* Co3U2Si (P63/mmc): LDA (VWN) density of states N(E) averaged over approximately EF ± 0.4 eV 1.581 states/eV per atom, maximum site-projected spin moment 0.000 μ_B